AM05 gives Cs₂OsO₂F₄ in C2/m (remark: doubtful) a conduction-band effective mass of 3.99 m₀.

PBEsol predicts that Mg₄ZnS₃Se₂ in R3m (-1% biaxial strain parallel to (0001)) (remark: without LO-TO splitting) has a highest-frequency Γ mode without LO–TO splitting of 399 cm-1.

PET-OMAD-S (machine-learned potential) predicts that CuScSn in P63mc has a cell volume per atom of 18.5 Å3/atom.

LDA predicts that ordered Ga₀.₅Al₀.₅S in P6̄m2 has a hole conductivity effective mass (directional harmonic mean) of 0.462 m₀, an isotropic shear modulus μ (Hill approximation) of 21.98 GPa, an aggregate Young's modulus Y (VRH) of 54.53 GPa, an elastic tensor component C11 of 119.5 GPa and an elastic tensor component C12 of 32.87 GPa.